Simulation summary

With r²SCAN, we obtain for a Rh substitutional on Ti in rutile TiO2 (net spin moment of 2 μB for the +1 charge state and 1 μB for the 0, metastable (not ground-state) structure at +1 and 0) (remark: depends on the cell's size; the host also self-traps holes; such energies were too low in their lab check) a vertical absorption energy for exciting a valence band electron to the defect at charge +1 of 1.00 eV.
Calculations on W on In's site next to Zn on Ga's site in InGaZnO4 (P2/m) (with its cations ordered, on the In site with 6 O neighbours at a mean 2.19 Å, net spin 1 μB at charge +1 and 2 μB at charge 0, in a metastable form at charge +1) with HISS (remark: such values missed their lab check) yield a vertical photoionization energy for electron emission from charge state 0 of 1.78 eV and a vertical transition energy for radiative hole capture, initial charge state 0 of 2.27 eV.